Simulation summary

double perovskite Sr₂YbRuO₆ / r²SCAN / maximum altermagnetic spin splitting: 0.13 eV / average AM spin splitting: 0.019 eV / energy gain of the most stable altermagnetic configuration over the lowest non-altermagnetic one: -0.7 meV per magnetic atom
Al₂Ge (I4/mmm, tetragonal) / r²SCAN / formation enthalpy: 0.2 eV atom⁻¹
Ti₂Cr₂AlC₃ (P6₃/mmc, hexagonal) / GGA-PBEsol / incompressibility: 202 GPa
B₂O₃ (Cmc2₁, orthorhombic) / HSE / calculated smallest direct band-gap energy E_g,dir: 10.03 eV
WSe₃ (P2₁, monoclinic), treated as non-magnetic / r²SCAN+rVV10 / cell volume per atom: 23 A^3/atom
BaZrN₂ (I-42d, tetragonal) / r²SCAN / cell volume per atom: 19 A^3/atom
MnPd₇ (Fm-3m, cubic) / r²SCAN / maximum on-site magnetic moment: 4.27 μ_B / μ_0M_s: 0.63 T / Fermi-level spin polarization magnitude: 56 % / energy gain of the FM state over the most stable alternative spin configuration: 24 meV per magnetic atom
NiGaSbS4 (Pbca) / r²SCAN+rVV10 / formation enthalpy: -0.5 eV atom⁻¹
Cu₈GeSi₃O₁₆ (C222, orthorhombic) / r²SCAN+U / magnetic moment per atom: 0.0 μB per atom
In₂SnO₂ (I4/mmm, tetragonal) / r²SCAN+rVV10 / mass density: 6.20 g cm⁻³ / energy above the lowest-energy combination of other phases: 45 meV/atom / atomization energy per atom: 4.12 eV atom⁻¹ / DOS at the Fermi level: 0.06 per eV per atom
BaB₂C₂ (I4/mcm, tetragonal) / r²SCAN / cell volume per atom: 13 A^3/atom
SrMnGeO₅ (Pnnm, orthorhombic) / r²SCAN+U / cell volume per atom: 13 A^3/atom